Computed values

bare Co(0001), surface Co atom (bonded to 9 Co, and to Pt of the adsorbate; 0.1 Å below the adsorbate-free surface's top heavy atom) beside reacted Pt(MeCp)Me3 (split into C7H10Pt (on Co) and 2 × CH3 (on Co)), coverage 1.19 per nm² by PBEsol ΔSCF on r2SCAN+rVV10 geometries (remark: its lab check passed, but had no case like this; other products may be lower; about the mean of a spin-split line) -> Co 2p3/2 relative binding energy (substrate line set to zero) 0.00 eV
CoSi2(111) without adsorbates, its outer trilayer consisting of one Co plane between two Si planes, surface Co atom (bonded to 7 Si, and to Si of the adsorbate; 0.4 Å below the adsorbate-free surface's top heavy atom) beside reacted SiMeCl3 (split into CH3Cl2Si (on Co and Si) and Cl (on Co and Si)), coverage 0.91 per nm² by RPBE ΔSCF on r2SCAN+rVV10 geometries (remark: its lab check passed, but had no case like this; other products may be lower) -> Co 2p3/2 relative binding energy (substrate line set to zero) 0.24 eV